Computed values

When the reaction Ru(EtCp)(NC4H4) → Ru(EtCp)* + NC4H4* (Ru(EtCp)(NC4H4) = (ethylcyclopentadienyl)(pyrrolyl)ruthenium) on clean Ru(0001) (1.01 nm² cell) is calculated with rev-vdW-DF2//r2SCAN+rVV10 (remark: not checked against measurements), the energy of the adsorbed products relative to the separated reactants is -3.54 eV. We ran r2SCAN+rVV10 on a slab model of the antipolar orthorhombic Pbca ZrO2 (010) surface (free-standing, 6 cation layers) (indexed on a 10.1 × 5.3 × 5.1 Å cell, with 2 H2O taken up on each face per 51 Å² cell) (remark: not checked against measurements) and found that its surface stress σs parallel to the 5.08 Å side of the cell (+ tensile, − compressive) is -0.43 N/m, its surface stress ⊥ 5.08 Å cell edge (+ tensile, − compressive) is -1.85 N/m and its absolute in-plane shear surface stress parallel to the 5.08 Å cell edge is 0.21 N/m. When a H_{i} center in C-type yttria (charge 0, spin 1/2, about C3 symmetry, nucleus: O with 4 Y at 2.26 to 2.32 Å and 1 H at 2.44 Å, 2.44 Å from the atom with the most spin, mean of 3 alike) is calculated with hybrid DFT (HSE06) (remark: this charge is never the stable one), the ¹⁷O hyperfine coupling (Axx + Ayy + Azz)/3 is -19.1 MHz, the ¹⁷O anisotropic HFCC A_aniso (A∥ = A_iso + 2A_aniso) is -12.2 MHz, the nuclear quadrupole coupling constant of ¹⁷O is -1.08 MHz, the ηQ is 0.68, the Voronoi spin population of the atom is 0.070 electrons and the local s-channel spin population (PAW-sphere projection) is 0.003 electrons. We ran r2SCAN+rVV10 on CaTiO3 in the perovskite structure with 2 Y and 2 Al substituting for Ca and Ti, respectively, per 8 f.u. (one quasi-random cell, stress-free, space group P1, pseudocubic axes a ≤ b ≤ c) (remark: not checked against measurements; the perovskite cell's tilts and polarity may come from its cation order) and found that its avg. ∠M–X–M (X = anion linking MX₆ octahedra) is 153.6 degrees and its maximum deviation from 90° of the angles between lattice vectors is 1.1 degrees. When B–F bond rupture in [B(OH)2F-F]⁻ on reaction with OH⁻ under aqueous conditions (3 further explicit waters, etchant at 1 mol/L, dissociative path) is calculated with r2SCAN-D4/SMD//B3LYP-D4 (remark: this method missed its lab check; continuum solvation is poor at so high a charge), the relative Gibbs energy of the pre-reactive complex (25 °C, separated reactants as zero) is 25.4 kJ mol⁻¹, the Gibbs energy of the first transition state relative to the separated reactants (B-F breaks, 25 °C) is 55.9 kJ/mol, the free energy of the bond-cleaved intermediate (no replacement group bound) with respect to the isolated reactants at 25 °C is 25.9 kJ mol⁻¹, the ΔG(TS2, B–O formation + H transfer) vs. separated reactants at 25 °C is 64.3 kJ mol⁻¹ and the ΔG of the product complex vs. separated reactants (25 °C) is -1.9 kJ mol⁻¹. When the reaction BuPO3H2 → PC4H10O3* + H* (BuPO3H2 = butylphosphonic acid) on AlN(0001) with a mixed 3:1 NH2:NH3 termination, one group on every top Al atom (1.00 nm² cell) is calculated with r2SCAN+rVV10 (remark: not checked against measurements; the polar slab has an unscreened field), the energy of the adsorbed products relative to the separated reactants is -1.56 eV. We ran r2SCAN+rVV10 on Pca21-phase HfO2 doped with 6.25% La and 6.25% Sc (cation-site basis) and containing 3.12% compensating O vacancies (O-site basis) (stress-free, one quasi-random Hf28La2Sc2O62 cell, uniform polarization reversal with oxygen crossing the cation planes, through Pbcm) and found that its transition-state cell volume normalized per cation site is 33.07 Å^3 and its computed band gap Eg (at the transition state) is 3.8 eV. When the P_{Si}–F_{i} pair in 4H-silicon carbide (4H polytype, charge 0, on the Si site with 4 C at 1.88 to 1.89 Å, atom: P with 4 C at 1.82 to 1.85 Å, part of the defect) is calculated with r2SCAN ΔSCF (remark: such values missed their lab check, which had only other elements), the P 2p core-level binding energy shift relative to substitutional P on the Si site in charge state +1 is -0.44 eV, the initial-state contribution to the P 2p core-level shift relative to substitutional P on the Si site in charge state +1 is -0.40 eV and the final-state contribution to the P 2p core-level shift relative to P on the Si site in charge state +1 is -0.04 eV. When the reaction RuF5* + Al* → RuF4* + AlF* on Al-terminated RuAl(100) is calculated with RPBE//rev-vdW-DF2 (remark: the saddle is only one stage's, and another may be higher; DFT didn't follow the whole path), the activation barrier with respect to the separately adsorbed reactants is 0.49 eV. When migration of the H interstitial in α-quartz silica (path: the lowest for long-range travel along one line, charge -1) is calculated with DFT (PBEsol) (remark: not checked against measurements), the migration barrier is 0.21 eV. We ran rev-vdW-DF2 on AlCpI2 adsorbed on Al/Ni-terminated NiAl(110) (remark: some starts fell apart, so it may be short-lived) and found that its maximum Al-I bond length within the adsorbate is 2.79 Å. When a surface Ti atom (bonded to 5 N, and to Sn of the adsorbate; 0.1 Å below the adsorbate-free surface's top heavy atom) beside reacted Sn(NMe2)4 (split into C6H18N3Sn (on Ti) and C2H6N (on Ti)) on clean (100) surface of TiN (coverage 0.86 per nm²) is calculated with RPBE ΔSCF on r2SCAN+rVV10 geometries (remark: its lab check passed, but had no case like this; other products may be lower), the Ti 2p3/2 chemical shift referenced to the substrate's own Ti 2p3/2 line is -0.06 eV. When S on O's site in bixbyite In2O3 (Ia-3) (charge +2, atom: In with 5 O at 2.07 to 2.66 Å and 1 S at 2.37 Å, 2.4 Å from the defect) is calculated with HSE06 ΔSCF on r2SCAN geometries (remark: such values missed their lab check, which had only other elements), the In 3d XPS chemical shift vs. the equivalent site in the defect-free crystal is 1.05 eV and the ΔEB(In 3d) relative to the perfect-crystal In site average is 1.07 eV. When an N atom (in C8H23HfN4; bonded to 2 C and Hf) of reacted Hf(NMe2)4 (split into C8H23HfN4 (on W) and H (on W)) on clean W(110) (coverage 0.88 per nm²) is calculated with PBEsol ΔSCF on r2SCAN+rVV10 geometries (remark: not checked against measurements; other products may be lower; the hole is probably overscreened in this small cell; a charge-transfer final state, so the main line may lie higher), the N 1s CLS (reference: N bonded to 2 C and Hf in gaseous Hf(NMe2)4, adsorbate-free surface WF added) is 0.09 eV. We ran r2SCAN-D4//ωB97X-D3(BJ) on the gas-phase complex formed between TiCl4 and (CH3)3CNH2 before protolysis releases HCl and leaves Ti((CH3)3CNH)Cl3 (singlet) (remark: not checked against measurements) and found that its ΔH(298 K) relative to separated reactants is -62.5 kJ mol⁻¹. When an O atom (bonded to Mo, and to Al of the surface) of intact adsorbed MoOCl4 on pristine α-Al2O3(0001) (coverage 0.73 per nm²) is calculated with HSE06 ΔSCF on r2SCAN+rVV10 geometries (remark: not checked against measurements; partly dissociated, with a bond stretched by over 18%; a bond of the surface opens; less sure, as electrons probably drifted into a level that the hole pulls down), the O 1s BE shift (reference: O attached to Mo in MoOCl4 vapor) is -1.68 eV. We ran r2SCAN molecular dynamics on one impact of a neutral 50 eV Ar atom on initially clean buckled-dimer Si(100)-p(2×2) with 13.5 F atoms added per nm² (incident at 75° from the normal, on a line that passes 1.42 Å from F 0.9 Å above the top and 1.69 Å from F 0.3 Å above the top, slab at 0 K, depths below the host's highest atom, negative above it) (remark: one trajectory, not a mean) and found that its instantaneous projectile kinetic energy (t = 0.8 fs) is 50.02 eV, its instantaneous projectile kinetic energy (t = 5 fs) is 50.03 eV, its instantaneous projectile kinetic energy (t = 9.2 fs) is 50.00 eV, its instantaneous projectile kinetic energy (t = 13.4 fs) is 49.80 eV, its instantaneous projectile kinetic energy (t = 17.6 fs) is 49.32 eV and its instantaneous projectile kinetic energy (t = 21.8 fs) is 49.00 eV. We ran hybrid DFT (HSE06) on wurtzite-type AlN doped with titanium on 4.17% of the cation sites and carbon on 4.17% of the anion sites (stress-free, one quasi-random Al46Ti2C2N46 cell) (remark: not checked against measurements) and found that its unit-cell parameter a is 3.123 Å and its c-axis lattice constant is 4.966 Å. We ran PBE0-D3(BJ)//ωB97X-D3(BJ) on the gas-phase dissociative electron attachment e⁻ + MgCp(NCO) → Mg(NCO)⁻ + Cp (remark: not checked against measurements) and found that its thermochemical threshold Eth(0 K) is 1.91 eV. When CoCp2 adsorbed on amorphous Si3N4 with 4.3 NH2 and 4.3 NH per nm² (coverage 0.86 per nm², intact) is calculated with rev-vdW-DF2//r2SCAN+rVV10 (remark: not checked against measurements; one small patch, and a learned potential made the glass; the surface is metastable, as it has a lower form), the adsorption energy, defined as E(adsorbate/surface) − E(surface) − E(free adsorbate) is -0.62 eV. When the reaction benzotriazole → C6H5N3* (with its ring open) on clean Mo(110) (1.12 nm² cell) is calculated with RPBE//r2SCAN+rVV10 (remark: r2SCAN+rVV10 missed its lab check on barriers), the activation barrier from the adsorbed state is 0.12 eV and the transition-state energy relative to the separated reactants is -1.27 eV. When C at the coincidence interface of Cu(111) with Ta-terminated rock-salt TaN(111) (most stable interstitial site, one solute atom per 0.72 nm², matched at 13:9 surface cells, rotated by 13.9°, TaN strained by -2.3% and -2.3%) is calculated with DFT (r2SCAN) (remark: not checked against measurements; an idealized interface, with no sites tried inside the TaN; the partner has distorted), the segregation energy relative to an interstitial site in bulk Cu (negative = favorable segregation) is -2.07 eV. When an N vacancy near the interface of SiO2 on GaN(1-100) (1.8 Å into the GaN from interface 2, at a site bonded to 4 Ga) is calculated with HISS (remark: one site in one model; one charge is only metastable; the defect moves or rebonds away from this site; the same calculation in HSE06 missed its lab check), the ε(+1/0) − E_VBM, GaN is 4.69 eV and the ε(+1/-1) − E_VBM, GaN is 4.16 eV. We ran transition-state theory on optB88-vdW//r2SCAN+rVV10 on the reaction AlMe2(OiPr) → C5H12AlO* + H* (by C-H scission; AlMe2(OiPr) = isopropoxodimethylaluminium) at a full inhibitor layer of butanethiol (bound by BuSH → C4H9S* + ½ H2; 6.1 per nm²), less one molecule per cell, on clean Cu(111) (1.48 nm² cell, gas at 10 Pa) (remark: not checked against measurements; an unconfirmed saddle; the inhibitors move aside, over an unknown barrier; with estimated vibrations) and found that its log10 of the rate constant from the adsorbed state in s⁻¹ at 250 °C is -1.0. We ran r2SCAN on r2SCAN+rVV10 geometries on an N atom (in C4H12NSi; bonded to 2 C and Si, and to Hf of the surface) of reacted SiMe2(NMe2)2 (split into C4H12NSi (on Hf and O) and C2H6N (on Hf)) on HfO2(-111) (monoclinic, clean surface) (coverage 0.76 per nm²) (remark: other products may be lower) and found that its ground-state q_Bader(N) is -1.51 e, its Bader charge on core-ionised N, counting the hole's positive charge is -1.32 e and its core-hole-induced increase in the adsorbate's Bader electron count (overestimates CT) is 0.17. We ran scalar-relativistic r2SCAN on the Sc + Pb system (two neutral atoms in free space) (lowest electronic state found, spin-unrestricted) and found that its ⟨S²⟩(R = 1.3 Å) is 0.76, its ⟨S²⟩(R = 1.4 Å) is 0.76, its ⟨S²⟩(R = 1.5 Å) is 0.75, its ⟨S²⟩(R = 1.6 Å) is 0.75, its ⟨S²⟩(R = 1.8 Å) is 0.76 and its ⟨S²⟩(R = 2 Å) is 0.78. When an additional O atom in a-TaC (in one cell, at the highest saddle of the easiest endless path, with nearby atoms Ta 1.95, Ta 1.96, Ta 1.99 Å away, without zero-point energy) is calculated with DFT (r2SCAN) (remark: not checked against measurements; the glass itself settled at a site, which makes this unsure; a most stable site has a host atom moved to another place, and a lower one may have been missed; for H in metallic glasses such barriers are mostly above the measured ones; a learned potential made the glass), the activation energy for diffusion is 3.54 eV. We ran optB86b-vdW on monolayer HfS2 on a polar monolayer of CuInP2S6 (√3×√3 on 1×1 cells, rotated by 30°, the polar layer strained to fit, the polar layer's dipole towards HfS2, which lies on its side with the Cu) (remark: not checked against measurements) and found that its VB offset (positive when the HfS2 edge lies above the polar layer's) is -0.379 eV, its EV − E_vac for HfS2 (E_vac taken beneath the polar layer) is -6.940 eV, its conduction-band offset (CBO) of HfS2 with respect to the polar layer is -0.679 eV and its HfS2 CBM referenced to the vacuum level on the polar-layer side is -5.756 eV. When CH3CHCH2 adsorbate on PtSi(011) with Si termination, indexed with axes b < a < c is calculated with rev-vdW-DF2, the ΔZPE of adsorption is 0.06 eV, the Bader charge on the adsorbate (net) is -1.11 e, the change in work function due to adsorption of one adsorbate per 1.58 nm² is -0.36 eV and the highest harmonic wavenumber of the adsorbate is 2996 cm-1. We ran r2SCAN + a Boltzmann size-effect model on Ti3B4 (Immm) ((110) top surface, current along [1-10], single crystal with fully diffuse surfaces) (remark: not checked against measurements; its bulk resistivity comes from a calculation that missed its lab check) and found that its 295 K resistivity of a 5 nm-thick film is 28.5 μΩ·cm, its 295 K resistivity of a 10 nm-thick film is 20.7 μΩ·cm and its 295 K resistivity of a 20 nm-thick film is 16.6 μΩ·cm. We ran LAK ΔSCF on r2SCAN geometries on an O atom (of a hydroxyl; neighbours Ga at 1.95 Å (which has 5 O), Ga at 1.96 Å (5 O); H at 0.975 Å; 0.98 Å from the defect) at interstitial H (charge +1; as a hydroxyl; nearest metals Ga at 2.3 Å, Ga at 2.4 Å, Ga at 2.5 Å, Ga at 2.7 Å and Ga at 3.1 Å) in amorphous Ga2O3 (a-Ga2O3) (remark: a learned potential made the glass; without the cell's charged background, about 0.2 eV higher per unit of positive charge) and found that its XPS chemical shift ΔEb of the O 1s level relative to its mean in the defect-free film is 1.29 eV. We ran a collision-limit estimate on ωB97M-V//PBE0-D3(BJ) with Lindemann falloff on the gas-phase reaction WOCl → WO + Cl (remark: not checked against measurements; spin-orbit coupling is treated only roughly; a ground state's spin is unsure) and found that its upper-limit log10 k (k in s⁻¹) at 300 °C with 100 Pa of N2 as bath gas is -29.7.